crystal & space group & case & method & remark & result \\
\hline
Au$_{5}$Pd$_{4}$ & I4/mmm, No. 139 & - & HSE03 & - & calculated VBM–CBM gap 0.00 eV \\
W3MoS7Se & Pm & sheet, 1 layer & DFT (LDA) & doubtful & EA 4.15 eV \\